DFT results

With r2SCAN, we obtain for NbNiGe2 in P4/nmm a largest spin magnetic moment in an atom-centered sphere of 0.44 Bohr magnetons. Calculations on RbTl2CuBr5 in I4cm with r2SCAN+U+rVV10 yield a largest spin magnetic moment in an atom-centered sphere of 0.35 Bohr magnetons and a ΔE (lowest non-altermagnetic order minus lowest altermagnetic order) of -4.3 meV per magnetic atom. Calculations on La2CoRuO8 in P-1 with r2SCAN+U yield a largest spin magnetic moment in an atom-centered sphere of 1.73 Bohr magnetons. Calculations on BaLaMn2Se5 in P4/mmm with r2SCAN+rVV10 yield a largest spin magnetic moment in an atom-centered sphere of 3.95 Bohr magnetons. Calculations on Sc2CoGaC in P4/mmm with r2SCAN yield a largest spin magnetic moment in an atom-centered sphere of 1.57 Bohr magnetons. With r2SCAN, we obtain for Ba2SrIr3O12 in Cm a largest spin magnetic moment in an atom-centered sphere of 0.47 Bohr magnetons. With r2SCAN+U, we obtain for Li2Fe(HPO4)(PO4) in P2_1 a largest spin magnetic moment in an atom-centered sphere of 4.05 Bohr magnetons, an average spin splitting within 1 eV below the valence band maximum of 0.015 eV, a mean spin splitting ⟨ΔEs⟩ of the empty bands (lowest 1 eV) of 0.004 eV and a ΔE (lowest non-altermagnetic order minus lowest altermagnetic order) of 2.5 meV per magnetic atom. With r2SCAN, we obtain for Y2Sc3 in I4/mmm a largest spin magnetic moment in an atom-centered sphere of 0.64 Bohr magnetons. Calculations on Rb4NpO5 in I4 with r2SCAN+U yield a largest spin magnetic moment in an atom-centered sphere of 1.01 Bohr magnetons. With r2SCAN+U, we obtain for orthorhombic Tl2Ba2CuO6 in Cmce a largest spin magnetic moment in an atom-centered sphere of 0.56 Bohr magnetons, an average spin splitting within 1 eV below the valence band maximum of 0.000 eV, a mean spin splitting ⟨ΔEs⟩ of the empty bands (lowest 1 eV) of 0.00 eV and a ΔE (lowest non-altermagnetic order minus lowest altermagnetic order) of 0.0 meV per magnetic atom. Calculations on Hf2Mn2Si2C in C2/m with r2SCAN yield a largest spin magnetic moment in an atom-centered sphere of 1.62 Bohr magnetons. Calculations on VNiSb in P4/nmm with r2SCAN yield a largest spin magnetic moment in an atom-centered sphere of 1.43 Bohr magnetons. With r2SCAN+U+rVV10, we obtain for Tl2Mn2Br7 in P-1 a largest spin magnetic moment in an atom-centered sphere of 4.43 Bohr magnetons. With r2SCAN, we obtain for Pt2FeGe in Fmmm a largest spin magnetic moment in an atom-centered sphere of 3.00 Bohr magnetons. With r2SCAN+U, we obtain for CaYFe2O6 in Pmn21 a largest spin magnetic moment in an atom-centered sphere of 3.86 Bohr magnetons, an average spin splitting within 1 eV below the valence band maximum of 0.066 eV and a mean spin splitting ⟨ΔEs⟩ of the empty bands (lowest 1 eV) of 0.15 eV. With r2SCAN, we obtain for FeAs in P6_3/mmc a largest spin magnetic moment in an atom-centered sphere of 2.49 Bohr magnetons and a ΔE (lowest non-altermagnetic order minus lowest altermagnetic order) of -205 meV per magnetic atom. Measurements on FeAs (MnP type, Pnma) find an ordered moment of 0.5 μB (for Fe, double-helical spin order). Calculations on Mn2Rh5InB2 in P4/mbm with r2SCAN yield a largest spin magnetic moment in an atom-centered sphere of 4.20 Bohr magnetons and a ΔE (lowest non-altermagnetic order minus lowest altermagnetic order) of -32 meV per magnetic atom. With r2SCAN, we obtain for EuPtSb in Pnma a largest spin magnetic moment in an atom-centered sphere of 6.75 Bohr magnetons and a ΔE (lowest non-altermagnetic order minus lowest altermagnetic order) of -3.7 meV per magnetic atom. Calculations on Ti2CoNi in P4/mmm with r2SCAN yield a largest spin magnetic moment in an atom-centered sphere of 1.47 Bohr magnetons. Calculations on CeCoGe2 in Cmcm with r2SCAN yield a largest spin magnetic moment in an atom-centered sphere of 0.84 Bohr magnetons. Calculations on RbEuW2O8 in C2/c with r2SCAN yield a largest spin magnetic moment in an atom-centered sphere of 5.94 Bohr magnetons. Calculations on SrMn2C2 in I4/mmm with r2SCAN yield a largest spin magnetic moment in an atom-centered sphere of 1.96 Bohr magnetons. With r2SCAN, we obtain for GaV4N2S in P-6m2 a largest spin magnetic moment in an atom-centered sphere of 1.24 Bohr magnetons and a ΔE (lowest non-altermagnetic order minus lowest altermagnetic order) of -5.1 meV per magnetic atom. Calculations on La2ZnMnO6 in C2/m with r2SCAN+U yield a largest spin magnetic moment in an atom-centered sphere of 2.61 Bohr magnetons. With r2SCAN+U, we obtain for CuAt2O6 in P21 a largest spin magnetic moment in an atom-centered sphere of 0.72 Bohr magnetons and a ΔE (lowest non-altermagnetic order minus lowest altermagnetic order) of -1.1 meV per magnetic atom. With r2SCAN+U, we obtain for LiMnInCl6 in P4_2nm a largest spin magnetic moment in an atom-centered sphere of 4.49 Bohr magnetons and a ΔE (lowest non-altermagnetic order minus lowest altermagnetic order) of -1.0 meV per magnetic atom. With r2SCAN, we obtain for Cr2C in P-3m1 a largest spin magnetic moment in an atom-centered sphere of 1.29 Bohr magnetons. Calculations on LaFe4Si4 in I4/m with r2SCAN yield a largest spin magnetic moment in an atom-centered sphere of 2.12 Bohr magnetons and a ΔE (lowest non-altermagnetic order minus lowest altermagnetic order) of -117 meV per magnetic atom. With r2SCAN+U, we obtain for BaNiPuO6 in C2/c a largest spin magnetic moment in an atom-centered sphere of 1.26 Bohr magnetons. With r2SCAN+U+rVV10, we obtain for TlAgCrCl6 in C2 a largest spin magnetic moment in an atom-centered sphere of 2.71 Bohr magnetons. With r2SCAN+rVV10, we obtain for C9H8MnO6 in P2_1 a largest spin magnetic moment in an atom-centered sphere of 4.09 Bohr magnetons and a ΔE (lowest non-altermagnetic order minus lowest altermagnetic order) of -8.3 meV per magnetic atom. Calculations on ZrTi4Co in C2/m with r2SCAN yield a largest spin magnetic moment in an atom-centered sphere of 1.35 Bohr magnetons.